Simulation summary

the gas-phase reaction BiF3 + H2O → BiF2(OH) + HF was studied in PBE0-D3(BJ) (remark: not checked against measurements), where its reaction enthalpy ΔHr at T = 298 K equals 25.9 kJ/mol and its reaction entropy change at 298 K, 1 bar equals 4 J/(mol K).